Computed values

Q: What does HSE06 give for an O vacancy near the interface of amorphous HfO2 on amorphous Al2O3 (3.0 Å into the amorphous Al2O3 from interface 1, at a site bonded to 3 Al) (remark: one site in one model; a metastable level; the glass itself may hold the carrier; not converged with the cell's size; a lower structure may be missing; this method missed its lab check; includes rebonding)?
A: The vertical transition level relative to the a-HfO2 valence band maximum, q = +1 → +2 is 1.86 eV, the E_relax after vertical transition (+1 → +2) is 2.87 eV and the offset ΔQ of the potential energy minima in the configuration coordinate diagram, +2/+1 is 16.9 amu^½ Å.